First-principles data

r2SCAN+rVV10 predicts that Cd3GaSb3 (P21/c) has a formation energy of -0.1 eV/atom. DFT-r2SCAN gives NaLaZnWO₆ (C2/m, #12) a mean atomic volume of 12 A^3/atom.